Simulation summary

Crystal	Theory	Remark	VBO (4H-SiC relative to Al0.7Si0.3O1.65) [eV]
a-Al0.7Si0.3O1.65/4H-SiC insulator-semiconductor interface	r²SCAN with hybrid band edges	a learned potential made the glass	3.182